DFT results

crystal; symmetry; functional; result
rhombohedral Cu₆RhF₁₂; R3̄; r2SCAN+U; "nearest neighbours (Cu–F) 1.96 Å; nearest neighbours (Rh–F) 1.99 Å"
orthorhombic Ru₂Si; Pnma; r²SCAN; resistivity times mean free path along worst axis 16.0 ×10⁻¹⁶ Ω m²
rhombohedral YRh₂Ir; R3̄m; r²SCAN; resistivity times mean free path along worst axis 14.3 ×10⁻¹⁶ Ω m²
triclinic C₁₃H₁₄O₃; P1̄; r2SCAN+rVV10; formation energy -0.22 eV/atom
quadruple perovskite SmCu₃Mn₄O₁₂; Im3̄; r2SCAN+U; "field gradient's asymmetry (Mn) 0.00; quadrupole coupling size (Mn) 8.78 MHz; highest NQR line (Mn) 2.63 MHz; field gradient Vzz (O) -8.21 ×10²¹ V/m²; field gradient's asymmetry (O) 0.88; quadrupole coupling size (O) 5.08 MHz"
orthorhombic Cs₂BaCl₄; Pbam; r2SCAN+rVV10 shifted to the HSE06 gap; "refractive index at long wavelengths 1.60; electronic permittivity 2.57; refractive index at 589 nm 1.62; birefringence at long wavelengths 0.011; birefringence at 589 nm 0.011; Abbe number 48"
tetragonal Ti₄AlBi₂; I4/mcm; r²SCAN; "nearest neighbours (Al–Al) 2.52 Å; nearest neighbours (Ti–Al) 2.70 Å; nearest neighbours (Ti–Bi) 2.91 Å"
ZrBi4; I-42m; r2SCAN+rVV10; "plasma frequency 3.79 eV; rms Fermi velocity 5.59 ×10⁵ m/s; resistivity times mean free path 20.4 ×10⁻¹⁶ Ω m²; lowest plasma frequency 3.51 eV; highest plasma frequency 4.29 eV; resistivity times mean free path along best axis 17.8 ×10⁻¹⁶ Ω m²"